With LAK on r2SCAN geometries, we obtain for a Zn atom (bonded to 4 O; 3.54 Å from the defect) at interstitial H (charge -1; as a hydroxyl; nearest metals Zn at 2.4 Å, In at 2.6 Å, In at 2.6 Å, In at 2.9 Å and Zn at 3.2 Å) in amorphous InGaZnO4 of low density (4.75 g/cm³) (remark: such values missed their lab check; a learned potential made the glass; it may ionize in a larger cell; metals trap two of the electrons, and in HSE06 such forms are almost never as stable as charge +1) a ⁶⁷Zn quadrupolar coupling constant C_Q of -21.1 MHz.